DFT results

According to AM05, Pb3SnSTe3 [R3m] (-1% uniaxial strain along [0001]) has a calculated band gap of 0.36 eV. According to HSEsol, GaAg₂BSe₄ [I4̄] (using the Ag₂InBSe₄ cell parameters) has a calculated band gap of 1.50 eV. According to PBEsol, ordered Rb₀.₅K₀.₅ZnBi [P3̄m1] (using the RbKZn₂Sb₂ cell parameters) has a calculated band gap of 0.00 eV. At the HSE06 level, ordered Ge₀.₂₅Si₀.₇₅ [Pmma] (+1% strain applied along the [100] axis) shows a calculated band gap of 0.98 eV.